Calculated properties

Q: What does HSE06 give for Na5CuN2 (space group I4/mmm) (remark: doubtful: it includes the strain energy of another functional's geometry)?
A: The energy of mixing from Cu3N and Na3N in the Pm-3m structure is -95.08 meV/atom.

Task: estimate the vdW-DF-cx result for tetragonal Cu2NaN (space group P4/mmm) (remark: doubtful: it includes the strain energy of another functional's geometry).
Answer: energy of mixing from Cu3N and Na3N in the Pm-3m structure -139.7 meV/atom